1. Pb2MgS2Se in P-3m1, +1% biaxial strain in the (0001) plane: PBEsol lattice constant a 4.074 Å, lattice constant c 10.00 Å, density 6.719 g/cm³, mean distance to the nearest neighbour 2.840 Å, shortest distance from Pb to its first shell of neighbours 2.958 Å, longest distance from Pb to its first shell of neighbours 3.004 Å